{"formula": "GaAs (110) surface, bare before adsorption, with 4.4 × 10¹⁴ Cl atoms/cm² adsorbed", "case": "in-plane supercell area: 1.35 nm2", "xc": "rev-vdW-DF2//r2SCAN+rVV10", "remark": "a rebuilt layer, which a real surface needn't reach; r2SCAN+rVV10 missed its lab check on level shifts", "shift of the vacuum level from the unmodified surface (against the potential deep in the slab) [eV]": 0.83}
{"formula": "amorphous oxide with a metal composition of In:Ga:Zn = 4:1:1", "case": "In atom (bonded to 5 O; 3.55 Å from the defect) at interstitial H (charge -1; as a hydroxyl; nearest metals Zn at 2.3 Å, In at 2.5 Å, In at 2.6 Å, In at 2.6 Å and In at 2.8 Å)", "xc": "HSE06 on r2SCAN geometries", "remark": "such values missed their lab check, which had only other elements; a learned potential made the glass; it may ionize in a larger cell; metals trap two of the electrons, and in HSE06 such forms are almost never as stable as charge +1", "quadrupole coupling C_Q of ¹¹⁵In [MHz]": -236}
{"formula": "Al at the Σ3 (111)[1-10] symmetric tilt grain boundary in bcc Mo", "case": "substituting for Mo, 1.45 solute atoms per nm²", "xc": "r2SCAN + Landauer transport", "remark": "this method missed its lab check on pure metals' clean boundaries; may not be converged", "specific resistance added to the clean boundary's [fΩ m²]": 0.044, "specific resistance [fΩ m²]": 0.831, "mean electron reflection probability [%]": 50.1, "Landauer conductance per area [×10¹⁵ S/m²]": 0.6034}
{"formula": "IGZO", "sg": "R3m, rhombohedral", "case": "As_{In} defect, ordered structure, neutral charge state", "xc": "DFT (PBEsol)", "distance from As to O (the 2 nearest O) [Å]": 2.12, "stretching force constant between As and O (the 2 nearest O) [eV/Å²]": 0.4, "distance from As to O (the 3rd nearest O) [Å]": 2.14, "stretching force constant between As and O (the 3rd nearest O) [eV/Å²]": 0.2, "distance from As to O (the 4th nearest O) [Å]": 2.17, "stretching force constant between As and O (the 4th nearest O) [eV/Å²]": -0.1}
{"formula": "gaseous ZnClBr", "case": "name: bromochlorozinc", "xc": "ωB97M-V without VV10//ωB97X-D3(BJ)", "remark": "not checked against measurements", "mean static electronic polarizability [Å³]": 8.83}
{"formula": "the aqueous cleavage of the Ge-Ge bond of GeH2(GeH3)-GeH3 (a cluster model of germanium) by H3PO4", "case": "3 further explicit waters, etchant at 1 mol/L, direct path with no adduct", "xc": "LC-ωPBE-D3(BJ)/SMD//B3LYP-D4", "remark": "this method missed its lab check", "Gibbs energy of the reactant complex relative to the separated reactants (25 °C) [kJ/mol]": 28.3, "Gibbs energy of the first transition state relative to the separated reactants (Ge-O forms, Ge-Ge breaks and H transfer, 25 °C) [kJ/mol]": 180.6, "Gibbs energy of the intermediate relative to the separated reactants (with the bond broken and a new group on the center, 25 °C) [kJ/mol]": 172.7, "Gibbs energy of the product complex relative to the separated reactants (25 °C) [kJ/mol]": 28.9}
{"formula": "SiFI3 adsorbed on tetragonal MoSi2(110) with mixed Mo/Si termination", "xc": "rev-vdW-DF2", "remark": "this method missed its lab check on binding energies", "harmonic free energy of adsorption at 10 Pa (200 °C) [eV]": -1.77, "harmonic free energy of adsorption at 10 Pa (300 °C) [eV]": -1.49, "harmonic free energy of adsorption at 10 Pa (400 °C) [eV]": -1.22}
{"formula": "adsorbed iridium cluster of 6 atoms on clean IrO2(110)", "case": "prior to any reaction with the substrate", "xc": "DFT (PBEsol)", "remark": "the same calculation in r2SCAN+rVV10 missed its lab check; may include a change of the surface itself; the thin slab distorts", "energy of the heaped or upright form less the flat-lying form [eV]": -0.21}